First-principles data

[AM05+SOC] SnGe2C2 in Imm2: electronic DOS in a window of about ±0.2 eV centered on the Fermi energy = 0.194 states/eV per atom
[HISS] W3Fe in Cmmm: electronic DOS in a window of about ±0.2 eV centered on the Fermi energy = 0.353 states/eV per atom, spin polarisation in the vicinity of the Fermi level = 43.37 %, maximum site-projected spin moment = 3.021 Bohr magnetons
[HSEsol] Pd4Au in Immm, biaxial ε∥ = +1%, (010) plane: electronic DOS in a window of about ±0.2 eV centered on the Fermi energy = 0.892 states/eV per atom, energy difference ΔE with respect to the unstrained lattice = 0.673 meV atom⁻¹, mean in-plane stress (negative in compression) = 0.917 GPa
[DFT-LDA] HfMoS3Te in P3m1, biaxial ε∥ = +0.8%, (0001) plane: electronic DOS in a window of about ±0.2 eV centered on the Fermi energy = 0.336 states/eV per atom, energy difference ΔE with respect to the unstrained lattice = 1.594 meV atom⁻¹, mean in-plane stress (negative in compression) = 1.702 GPa
[HSE06 hybrid DFT] AuLi in P213: electronic DOS in a window of about ±0.2 eV centered on the Fermi energy = 0.213 states/eV per atom
[LAK] AgNi2Ga in P4/mmm: electronic DOS in a window of about ±0.2 eV centered on the Fermi energy = 0.328 states/eV per atom
[AM05+SOC] Heusler FeCo2Ge in Fm-3m, under uniaxial strain of -0.8% in the [111] direction: electronic DOS in a window of about ±0.2 eV centered on the Fermi energy = 1.116 states/eV per atom, maximum site-projected spin moment = 2.781 Bohr magnetons, maximum magnitude of the site-projected orbital moment = 0.072 Bohr magnetons
[DFT (PBEsol)] TiMo2Ru3 in P4/mmm, in the TiTa2Ru3 lattice: electronic DOS in a window of about ±0.2 eV centered on the Fermi energy = 1.155 states/eV per atom
[HSE06 hybrid DFT] Mg3Rh2Ir in Cmmm: electronic DOS in a window of about ±0.2 eV centered on the Fermi energy = 0.371 states/eV per atom
[HSE06 hybrid DFT] HfMnAu4 in P4/mmm, at p = 4 GPa: electronic DOS in a window of about ±0.2 eV centered on the Fermi energy = 0.253 states/eV per atom, spin polarisation in the vicinity of the Fermi level = 18.30 %, maximum site-projected spin moment = 4.482 Bohr magnetons
[HSE06 hybrid DFT] Au3Pd in Pmm2: electronic DOS in a window of about ±0.2 eV centered on the Fermi energy = 0.291 states/eV per atom, mean Fermi speed = 9.161 10⁵ m/s
[HSE06 hybrid DFT] Hf6Ga2C in P4/mmm: electronic DOS in a window of about ±0.2 eV centered on the Fermi energy = 0.645 states/eV per atom
[DFT-LDA] Nb2VAu2 in I4/mmm: electronic DOS in a window of about ±0.2 eV centered on the Fermi energy = 0.739 states/eV per atom
[rev-vdW-DF2] NbMoS3Se in P3m1, under uniaxial strain of +1.5% in the [11-20] direction: electronic DOS in a window of about ±0.2 eV centered on the Fermi energy = 0.505 states/eV per atom, energy difference ΔE with respect to the unstrained lattice = 2.122 meV atom⁻¹, uniaxial stress (+ tensile, − compressive) = 2.291 GPa
[mBEEF] Ta3Nb4 in I4/mmm, +1.5% biaxial strain in the (110) plane, other dimensions held: electronic DOS in a window of about ±0.2 eV centered on the Fermi energy = 1.553 states/eV per atom
[DFT (PBEsol)] Hf3TiC2N2 in P-6m2: electronic DOS in a window of about ±0.2 eV centered on the Fermi energy = 0.301 states/eV per atom, Hill shear modulus = 120.0 GPa, Young's modulus (Voigt–Reuss–Hill average) = 311.1 GPa, elastic constant C11 = 486.8 GPa, elastic constant C12 = 158.9 GPa, elastic constant C13 = 106.5 GPa
[WC] Co2NiAl in P4/mmm, at p = 12 GPa: electronic DOS in a window of about ±0.2 eV centered on the Fermi energy = 1.156 states/eV per atom, mean Fermi speed = 1.978 10⁵ m/s, spin polarisation in the vicinity of the Fermi level = -68.32 %, maximum site-projected spin moment = 1.286 Bohr magnetons
[rMS-RPBEl] Cu3AsSe4 in P-43m: electronic DOS in a window of about ±0.2 eV centered on the Fermi energy = 0.399 states/eV per atom
[HSE06 hybrid DFT] TaMn4Ru in F-43m, biaxial ε∥ = +1%, (111) plane: electronic DOS in a window of about ±0.2 eV centered on the Fermi energy = 0.476 states/eV per atom, energy difference ΔE with respect to the unstrained lattice = 3.663 meV atom⁻¹, mean in-plane stress (negative in compression) = 4.919 GPa
[HISS+SOC] MgTaZn in P4/nmm: electronic DOS in a window of about ±0.2 eV centered on the Fermi energy = 0.324 states/eV per atom
[HSE06 hybrid DFT] CuGeBi in P3m1: electronic DOS in a window of about ±0.2 eV centered on the Fermi energy = 0.258 states/eV per atom, mean Fermi speed = 11.09 10⁵ m/s
[r2SCAN meta-GGA] Ti2PdSb3 in P-4m2, in the Hf2PdSb3 lattice: electronic DOS in a window of about ±0.2 eV centered on the Fermi energy = 0.655 states/eV per atom
[DFT-LDA] PbAgO2 in P4/mmm: electronic DOS in a window of about ±0.2 eV centered on the Fermi energy = 0.247 states/eV per atom, mean Fermi speed = 6.386 10⁵ m/s
[r2SCAN meta-GGA] YHfPt4Al2 in P-6m2: electronic DOS in a window of about ±0.2 eV centered on the Fermi energy = 0.514 states/eV per atom